Calculated properties

When the band of the symmetric Pt-O stretch of O bonded to three Pt (mixed with the Pt-O stretch of O bonded to Pt and Ru; one mode per cell) at the reacting site after the step RuO4 → RuO3* + O* on bare Pt(111) (1.1 nm² cell) is calculated with r²SCAN+rVV10 (remark: not checked against measurements; the product may have lower forms), the infrared intensity (per cell, field normal to the surface) is 0.1 km/mol.
We ran r²SCAN molecular dynamics on the recoil ejection of AlCl from the surface of initially clean Al(111) surface with Cl at a coverage of 4.8 × 10¹⁴ cm⁻² (kick along the outward normal to the group fragment of 1 Al and 1 Cl as a whole with ligands that it shared with its neighbours, which has 9 Al-Al and 1 Cl-Al bonds to the surface and whose Al lies 5.60 Å below the highest atom, 0.83 nm² cell at 0 K, one trajectory after a recoil of 5.005 eV, the departing fragment being the kicked atoms with any ligands that hung on them, less any that have broken away) and found that its force pulling the departing fragment back (at 14.52 fs) is 1.73 eV/Å, its force pulling the departing fragment back (at 29.34 fs) is 2.70 eV/Å, its force pulling the departing fragment back (at 45.73 fs) is 2.83 eV/Å, its force pulling the departing fragment back (at 70.41 fs) is 1.49 eV/Å, its force pulling the departing fragment back (at 107.65 fs) is 0.99 eV/Å and its force pulling the departing fragment back (at 205.04 fs) is -1.68 eV/Å.